Calculated properties

According to r²SCAN+D3(BJ)-ATM, a freestanding sheet of Pt3Se4Te2 [Cm, #8] (1-layer) has a cleavage energy of 0.3 J m-2.
At the PBEsol level, a S substitutional on I (5-fold site) in Ba4PoI4 [C2/m, #12] (on 1 of 12 sublattice sites) shows an electronic density of states near the Fermi level (within about 0.4 eV) of 0.435 states/eV per atom.
According to SOGGA11, a neutral Sc vacancy (site 1 of 2) in Sc3Hf2ZrN6 [C2/m] (36-atom cell, from the pure elements) (remark: doubtful: it includes the strain energy of another functional's geometry) has an energy of formation of 4.2 eV.
According to HSE12s+SOC, the (110) surface of Ta3Ru2Al [P4/mmm] (6.3 Å film) has a work function of 4.6 eV.